{"formula": "substitutional C on the Si site with added H near the SiO2/4H-SiC{0001} interface", "case": "6.4 Å into the 4H-SiC from interface 2, the C face, (000-1), of 4H-SiC against SiO2", "xc": "r2SCAN meta-GGA", "remark": "one site in one model; the passivant doesn't stay bonded at the defect; this method missed its lab check", "C-H bond length, charge state 0 [Å]": 1.100, "ν̃_harm(C-H), charge state 0 [cm^-1]": 2765, "anharmonic ν̃(C–H) stretch, charge state 0 [cm^-1]": 2458, "harmonic C–²H stretching frequency, charge state 0 [cm^-1]": 2030, "C-D local vibrational mode (LVM) frequency with anharmonic correction, charge state 0 [cm^-1]": 1868}
{"formula": "In-Ga-O in the amorphous phase (In:Ga at. ratio 1:2)", "case": "Ga atom (bonded to 5 O; 3.95 Å from the defect) at interstitial H (charge -1; as H on metal; nearest metals In at 1.8 Å, In at 2.0 Å, Ga at 2.7 Å, Ga at 2.9 Å and Ga at 3.0 Å)", "xc": "r2SCAN meta-GGA", "remark": "such values missed their lab check; a learned potential made the glass; usually not the lowest form at this charge; the sign means little, as η is near 1", "⁷¹Ga NMR quadrupolar coupling parameter C_Q [MHz]": 16.1, "asymmetry parameter of the nuclear quadrupole interaction": 0.95}
{"formula": "distorted cubic TaN(100) without adsorbates", "case": "surface Ta atom (bonded to 5 N, and to F of the adsorbate; 0.6 Å below the adsorbate-free surface's top heavy atom; one of 2 alike) beside intact adsorbed BF3, coverage 0.65 per nm²", "xc": "r²SCAN ΔSCF on r²SCAN+rVV10 geometries", "remark": "its lab check passed, but had no case like this; the thin slab distorts; the surface is metastable, as it has a lower form; the slab is probably too thin, so it may be 0.4 eV off; its calibration, in a metal, may not carry over", "EB(Ta 4f7/2) (EF = 0, calibrated to one experimental line) [eV]": 23.96}
{"formula": "monoclinic ZrO2", "sg": "#14", "case": "lithium atom occupying a zirconium lattice site (Li_Zr), charge -2, spin 1/2, about C1 symmetry, nucleus: Zr with 7 O at 2.03 to 2.25 Å, 2.17 Å from the atom with the most spin", "xc": "HSE06 hybrid DFT", "remark": "this charge is never the stable one; the sign means little, as η is near 1", "e²qQ/h (⁹¹Zr) [MHz]": 12.9, "nuclear quadrupole coupling asymmetry η": 0.91}
{"formula": "reaction Ni(CH2CHCH2)(Cp)* → Ni(CH2CHCH)(Cp)* + H* on Ni-terminated δ-Ni2Si(100) (axes b < a < c) precovered with 3.8 Cl per nm²", "case": "1.05 nm² cell", "xc": "r²SCAN+rVV10//rev-vdW-DF2", "remark": "the same calculation in rev-vdW-DF2 missed its lab check on clean surfaces' barriers; the barrier may be too high, as the path starts above the reactants' lowest state; the layer rearranges into a higher form than its reference, and a lower one may exist; it binds differently on the clean surface", "TS energy shift, covered minus clean surface, gas-referenced [eV]": 1.02}
{"formula": "NbI5 + SiH2Cl2 → Nb(SiHCl2)I4 + HI (silylation, gas phase)", "xc": "ωB97X-D3(BJ)", "remark": "an atom bridges the metal and another atom in the product", "ΔrS(298 K, 1 bar) [J/(mol K)]": -16.3, "zero-point energy correction to the reaction enthalpy [kJ mol⁻¹]": -6.4}
{"formula": "O vacancy near the amorphous Y2O3/amorphous SiO2 interface", "case": "2.7 Å into the amorphous Y2O3 from interface 1, at a site bonded to 4 Y", "xc": "HSE06 hybrid DFT", "remark": "one site in one model; the glass itself may hold the carrier; not converged with the cell's size; this method missed its lab check; includes rebonding", "ε_vert(-1→-2) − E_VBM(a-Y2O3) [eV]": 5.73, "E_relax after vertical transition (-1 → -2) [eV]": 0.71, "ε_vert(-2→-1) − E_VBM(a-Y2O3) [eV]": 4.28, "E_relax after vertical transition (-2 → -1) [eV]": 0.74, "mass-weighted distortion ΔQ (-1/-2) [amu^½ Å]": 6.3}
{"formula": "hydroxylated β-Ga2O3(010), with 5.8 terminal OH and 5.8 bridging OH per nm²", "case": "reaction O-H* + GaI3 → O-GaI2* + HI (first ligand exchange), 1.37 nm² cell", "xc": "transition-state theory on ωB97M-V//r²SCAN+rVV10", "remark": "r2SCAN+rVV10 missed its lab check on barriers; a lower path may exist", "log10(rate/s⁻¹) per free site from the gas at 1 Torr, 400 °C": 1.7, "log k (base 10, s⁻¹) referenced to the adsorbed state, T = 100 °C": -6.9, "log k (base 10, s⁻¹) referenced to the adsorbed state, T = 200 °C": -2.8, "log k (base 10, s⁻¹) referenced to the adsorbed state, T = 300 °C": -0.1, "log k (base 10, s⁻¹) referenced to the adsorbed state, T = 400 °C": 1.8}
{"formula": "corundum (Al2O3)", "case": "nitrogen–copper complex (N_O–Cu_i), charge +2, spin 1, about C1 symmetry, nucleus: O with 1 Cu at 1.93 Å and 4 Al at 1.93 to 2.09 Å, 1.93 Å from the atom with the most spin, mean of 2 alike", "xc": "r²SCAN on HSE06 geometries", "remark": "in a test radical the isotropic part was over 25% off the all-electron value", "isotropic ¹⁷O hyperfine constant A_iso [MHz]": -25.9, "¹⁷O anisotropic HFCC A_aniso (A∥ = A_iso + 2A_aniso) [MHz]": -13.4}
{"formula": "HCOOH* dissociation to CHOH* and O* on the Ir(211) surface with 1.6 preadsorbed EtCp ligands per nm²", "case": "1.82 nm² cell", "xc": "harmonic transition-state theory on rev-vdW-DF2", "remark": "this method missed its lab check on clean surfaces' barriers", "lg(k_fwd/s⁻¹) at 200 °C": 5.7, "lg(k_fwd/s⁻¹) at 300 °C": 6.8, "lg(k_fwd/s⁻¹) at 400 °C": 7.7, "log10 of the reverse rate constant in s⁻¹ at 300 °C, per site at unit coverages": 0.7}
{"formula": "reaction RhCp(CO)2* → RhCp(CO)* + CO* on Rh(211)", "xc": "harmonic transition-state theory on RPBE//rev-vdW-DF2", "remark": "a bond is so stretched that an adsorbate may be little more than its pieces; the path may not begin at the reactant's pose; it probably has a faster way to split", "lg(k_fwd/s⁻¹) at 200 °C": 11.6, "lg(k_fwd/s⁻¹) at 300 °C": 11.9, "lg(k_fwd/s⁻¹) at 400 °C": 12.1}
{"formula": "zinc selenide (ZnSe)", "case": "lithium–hydrogen complex (Li_Zn–H_i), charge 0, C3v symmetry", "xc": "r2SCAN meta-GGA", "remark": "the cell may be too small", "H–Se bond length at the defect (64-site supercell, single k-point) [Å]": 1.472, "Li–H bond length at the defect (64-site supercell, single k-point) [Å]": 2.299, "net integrated spin magnetization [Bohr magnetons]": 0}
{"formula": "In-Ga-O in the amorphous phase (In:Ga at. ratio 1:5)", "case": "O atom (neighbours Ga at 1.84 Å (which has 4 O), Ga at 1.90 Å (5 O), Ga at 2.00 Å (5 O)), defect-free, quenched sample 2, 1 eV broadening, energy scale calibrated to ZnO's measured peak", "xc": "r²SCAN with half a core hole", "remark": "such values missed their lab check; a learned potential made the glass", "O K-edge absorption threshold (taken at a cross-section of 0.25 Mb) [eV]": 533.06, "centroid energy of the O K-edge absorption spectrum between 528 and 548 eV [eV]": 539.28, "O K-edge NEXAFS peak position (1st of 3) [eV]": 535.1, "energy of the 2nd of 3 peaks in the O K-edge XANES [eV]": 538.0, "E_peak (O K-edge absorption, peak 3 of 3) [eV]": 541.0}
{"formula": "aqueous conversion of [Cd(C2H3O2)2(H2O)3] (distorted octahedral, singlet, ligand bound by 3 carboxyl O) to [Cd(C2H3O2)2(H2O)4] (octahedral, singlet, ligand bound by 2 carboxyl O)", "case": "balanced by liquid water; ligand, in any protonation state: acetate", "xc": "r²SCAN-D4/SMD//B3LYP-D4 with no outer waters", "remark": "not checked against measurements", "ΔG°(25 °C) [kJ mol⁻¹]": 5.7}
{"formula": "aluminum nitride (AlN)", "case": "silicon–vacancy complex (Si_Al–V_N), net spin 1 μB at charge -1 and 0 μB at charge -2, in a metastable form at charge -2", "xc": "r2SCAN meta-GGA", "remark": "one charge is never the lowest (negative U); a lower electronic state was found; such values missed their lab check", "spectral width of the emission at T = 0 K (h⁺ capture, initial q = -2) [eV]": 0.53}
{"formula": "MgZnSe2", "sg": "P-4m2", "case": "interstitial K, an ordered alloy", "xc": "HSE06 hybrid DFT", "remark": "the carriers may be the host's own; a lower state may be missing; this method missed its lab check on levels", "no-phonon line energy for hole trapping by the defect in charge state 0 [eV]": 2.67, "relaxation energy for hole capture in charge state 0 [eV]": 0.62, "emission maximum assuming radiative hole capture by a center of charge 0 [eV]": 2.05, "spectral width of the emission at room temperature (h⁺ capture, initial q = 0) [eV]": 0.43}
{"formula": "Ga-Zn-O in the amorphous phase (Ga:Zn at. ratio 2:1)", "case": "O atom (bonded to 2 Ga and 2 Zn at 1.88 to 2.13 Å) (the higher in coupling of 2 such), defect-free, quenched sample 3", "xc": "LAK on r²SCAN geometries", "remark": "such values missed their lab check; a learned potential made the glass", "¹⁷O NMR quadrupolar coupling parameter C_Q [MHz]": 2.74}
{"formula": "reaction Ni(Me-amd)2(g) + Al(C2H5)3(g) → Ni(s) + Al(Me-amd)(C2H5)2(g) + CH3NC(CH3)NCH2(g) + C2H6(g)", "case": "Me-amd: N,N'-dimethylacetamidinate", "xc": "ωB97M-V with measured sublimation enthalpies", "remark": "this method missed its lab check", "reaction enthalpy ΔH at T = 298 K [eV]": -2.21}
{"formula": "rhombohedral AlF3", "case": "scandium atom occupying an aluminum lattice site (Sc_Al)", "xc": "r2SCAN meta-GGA", "remark": "this charge state isn't settled", "nearest-neighbor Sc-F distance (charge state +1) [Å]": 1.89, "displacement of Sc from the lattice site in charge state +1 [Å]": 0.29}
{"formula": "ZrSi2", "sg": "Cmcm", "case": "Cl migration by the interstitial mechanism, at rest Cl takes a site of Si and pushes that atom out", "xc": "RPBE on rescaled r²SCAN geometries", "remark": "not checked against measurements; reaching this path from the most stable site may cost more", "diffusion barrier along [100] without ZPE correction [eV]": 1.11, "energy barrier for [100] diffusion with zero-point vibrational energy from r2SCAN [eV]": 1.09}
{"formula": "Mo", "sg": "Im-3m", "case": "ordered alloy with W on 1 of 16 Mo sites, neutral Mo15W cell of symmetry Pm-3m, in tension along [100], other stresses relaxed", "xc": "DFT (PBEsol)", "true stress σ at a tensile strain of 1% [GPa]": 4.19, "true stress σ at a tensile strain of 2.5% [GPa]": 9.85, "true stress σ at a tensile strain of 5% [GPa]": 17.8, "true stress σ at a tensile strain of 7.5% [GPa]": 24.2, "true stress σ at a tensile strain of 10% [GPa]": 28.5, "true stress σ at a tensile strain of 11.2% [GPa]": 29.7}
{"formula": "interstitial-type O defect near the boundary of non-crystalline HfO2 on non-crystalline Al2O3", "case": "3.1 Å into the amorphous HfO2 from interface 1, bonded to 2 Hf + 1 O at charge +2, bonded to 3 Hf at charge -2", "xc": "r2SCAN meta-GGA", "remark": "one site in one model; one charge is only metastable; the glass itself may hold the carrier; includes a wider rearrangement of the stack; the defect moves or rebonds away from this site; not converged with the cell's size; the same calculation in HSE06 missed its lab check", "defect level (+1/0) above EV of a-HfO2 [eV]": -0.28}
{"formula": "hexagonal La2O3", "case": "cobalt atom occupying a lanthanum lattice site (Co_La), charge -1, spin 3/2, about C3v symmetry, nucleus: La with 7 O at 2.37 to 2.84 Å, 3.92 Å from the atom with the most spin, mean of 6 alike", "xc": "r²SCAN on HSE06 geometries", "remark": "hardly checked against measurements for such a metal; the isotropic part lacks core polarization", "isotropic hyperfine constant a_iso of ¹³⁹La [MHz]": 3.34, "anisotropic HF constant b of ¹³⁹La (defined by A∥ = a + 2b) [MHz]": 0.45}
{"formula": "product complex of the gas-phase silylation Ta(N(CH3)2)5 + SiH2Cl2 → Ta(N(CH3)2)4(SiHCl2) + HN(CH3)2", "case": "singlet", "xc": "ωB97X-D3(BJ)", "entropy change from the isolated reactants at 298 K and 1 bar [J/(mol K)]": -206.0, "q_Hirshfeld (first reactant fragment) [e]": 0.20}